Formula, Symmetry, Case, Method, Remark, Result
TiAl2, I41/amd, at 15 GPa, PBEsol+DMFT, -, largest lasting moment of a d shell in the paramagnet 0.093 μB; largest instantaneous moment of a d shell 1.652 μB; mass enhancement of the quasiparticles 1.130
D019 Fe3Ga, No. 194, "+2% uniaxial deformation along [0001], cell otherwise fixed", PBEsol+DMFT, -, largest lasting moment of a d shell in the paramagnet 1.543 μB; largest instantaneous moment of a d shell 2.224 μB; mass enhancement of the quasiparticles 3.970
WTi2IrO8, Cmm2, at 20 GPa, PBEsol+DMFT, -, largest lasting moment of a d shell in the paramagnet 0.057 μB; largest instantaneous moment of a d shell 1.200 μB; mass enhancement of the quasiparticles 1.020
Nb-Mo-Ru-Co compound NbMoRuCo3, No. 160, -, PBEsol+DMFT, -, largest lasting moment of a d shell in the paramagnet 0.434 μB; largest instantaneous moment of a d shell 1.832 μB; mass enhancement of the quasiparticles 1.497
Hf-Pt-Ni compound HfPtNi4, No. 216, sheared by +2.25% between the [001] and [110] axes, PBEsol+DMFT, -, largest lasting moment of a d shell in the paramagnet 0.147 μB; largest instantaneous moment of a d shell 1.028 μB; mass enhancement of the quasiparticles 1.539
Ti2Se3Te, No. 160, -, PBEsol+DMFT, -, largest lasting moment of a d shell in the paramagnet 0.130 μB; largest instantaneous moment of a d shell 1.521 μB
Pt-Co-Al compound Pt4CoAl5, No. 123, sheared by +3% between the [001] and [100] axes, PBEsol+DMFT, -, largest lasting moment of a d shell in the paramagnet 0.392 μB; largest instantaneous moment of a d shell 1.350 μB; mass enhancement of the quasiparticles 1.303
Sr2CoB2O6, C2/m, -, PBEsol+DMFT, -, largest lasting moment of a d shell in the paramagnet 2.875 μB; largest instantaneous moment of a d shell 2.898 μB
V-Mn-Co-Pt compound VMnCoPt, No. 47, -, PBEsol+DMFT, -, largest lasting moment of a d shell in the paramagnet 1.543 μB; largest instantaneous moment of a d shell 2.481 μB; mass enhancement of the quasiparticles 2.724
Ni4Zn5, I4/mmm, -, PBEsol+DMFT, -, largest lasting moment of a d shell in the paramagnet 0.065 μB; largest instantaneous moment of a d shell 0.918 μB; mass enhancement of the quasiparticles 1.323
Ba2Nb5O9, P4/mmm, +3% biaxial strain in the (001) plane, PBEsol+DMFT, -, largest lasting moment of a d shell in the paramagnet 0.194 μB; largest instantaneous moment of a d shell 1.557 μB; mass enhancement of the quasiparticles 1.175
1T-niobium disulfide, -, P = 1.5 GPa, PBEsol+DMFT, -, largest lasting moment of a d shell in the paramagnet 0.143 μB; largest instantaneous moment of a d shell 1.675 μB; mass enhancement of the quasiparticles 1.109
B2 TiPt, No. 221, -, PBEsol+DMFT, -, largest lasting moment of a d shell in the paramagnet 0.265 μB; largest instantaneous moment of a d shell 1.611 μB; mass enhancement of the quasiparticles 1.203
V2CrRuN4 (vanadium chromium ruthenium nitride), No. 156, -, PBEsol+DMFT, -, largest lasting moment of a d shell in the paramagnet 0.274 μB; largest instantaneous moment of a d shell 1.900 μB; mass enhancement of the quasiparticles 1.303
CsFeSb (cesium iron antimonide), No. 129, P = 8 GPa, PBEsol+DMFT, -, largest lasting moment of a d shell in the paramagnet 1.074 μB; largest instantaneous moment of a d shell 2.044 μB; mass enhancement of the quasiparticles 2.442
Zr-Pd-Au-Tl compound ZrPdAuTl, No. 216, -, PBEsol+DMFT, -, largest lasting moment of a d shell in the paramagnet 0.011 μB; largest instantaneous moment of a d shell 0.712 μB; mass enhancement of the quasiparticles 1.006
Fe-Ir compound Fe7Ir, No. 139, -, PBEsol+DMFT, -, largest lasting moment of a d shell in the paramagnet 2.023 μB; largest instantaneous moment of a d shell 2.462 μB
Co-Cu-Al compound CoCu2Al4, No. 166, -, PBEsol+DMFT, -, largest lasting moment of a d shell in the paramagnet 0.368 μB; largest instantaneous moment of a d shell 1.398 μB; mass enhancement of the quasiparticles 1.454
Hf-Mn-Cu compound Hf4MnCu, No. 123, "+1% uniaxial deformation along [100], cell otherwise fixed", PBEsol+DMFT, -, largest lasting moment of a d shell in the paramagnet 0.904 μB; largest instantaneous moment of a d shell 2.012 μB; mass enhancement of the quasiparticles 1.435
Ag-Pd-Sn compound AgPdSn, No. 216, -, PBEsol+DMFT, -, largest lasting moment of a d shell in the paramagnet 0.002 μB; largest instantaneous moment of a d shell 0.668 μB; mass enhancement of the quasiparticles 1.008
AgNi2IO6, No. 146, biaxially strained by +2% in the (0001) plane, PBEsol+DMFT, not the ground state, largest lasting moment of a d shell in the paramagnet 1.909 μB; largest instantaneous moment of a d shell 1.936 μB
Mn2OsSi, F-43m, -, PBEsol+DMFT, -, largest lasting moment of a d shell in the paramagnet 2.484 μB; largest instantaneous moment of a d shell 2.865 μB
CaFeIrGe2 (calcium iron iridium germanide), No. 22, I-4m2-type ordering, PBEsol+DMFT, -, largest lasting moment of a d shell in the paramagnet 1.366 μB; largest instantaneous moment of a d shell 2.108 μB; mass enhancement of the quasiparticles 2.363
NbVI6 (niobium vanadium iodide), No. 162, -1.5% uniaxial strain parallel to [11-20], PBEsol+DMFT, -, largest lasting moment of a d shell in the paramagnet 2.856 μB; largest instantaneous moment of a d shell 3.052 μB
AlB2-type chromium diboride, No. 191, biaxially strained by -1% in the (0001) plane, PBEsol+DMFT, -, largest lasting moment of a d shell in the paramagnet 0.849 μB; largest instantaneous moment of a d shell 2.045 μB; mass enhancement of the quasiparticles 2.159
TiTa2NiAl8, Pmm2, -, PBEsol+DMFT, -, largest lasting moment of a d shell in the paramagnet 0.165 μB; largest instantaneous moment of a d shell 1.639 μB; mass enhancement of the quasiparticles 1.083
V2AuAl, I4/mmm, -, PBEsol+DMFT, -, largest lasting moment of a d shell in the paramagnet 0.338 μB; largest instantaneous moment of a d shell 1.954 μB; mass enhancement of the quasiparticles 1.410
Ti3Nb2C4 (titanium niobium carbide), No. 12, -, PBEsol+DMFT, -, largest lasting moment of a d shell in the paramagnet 0.092 μB; largest instantaneous moment of a d shell 1.671 μB; mass enhancement of the quasiparticles 1.080
WFePt6, P4/mmm, -, PBEsol+DMFT, -, largest lasting moment of a d shell in the paramagnet 2.802 μB; largest instantaneous moment of a d shell 2.908 μB
Ru-Co-Ni compound RuCo2Ni, No. 8, -, PBEsol+DMFT, -, largest lasting moment of a d shell in the paramagnet 0.603 μB; largest instantaneous moment of a d shell 1.588 μB; mass enhancement of the quasiparticles 1.839
Y3CoAl3Si2, P-62m, +4.5% shear strain between [0001] and [1-100], PBEsol+DMFT, -, largest lasting moment of a d shell in the paramagnet 0.099 μB; largest instantaneous moment of a d shell 1.409 μB; mass enhancement of the quasiparticles 1.098
Lu-Ir-Co compound Lu2IrCo, No. 123, -, PBEsol+DMFT, -, largest lasting moment of a d shell in the paramagnet 0.445 μB; largest instantaneous moment of a d shell 1.484 μB; mass enhancement of the quasiparticles 1.763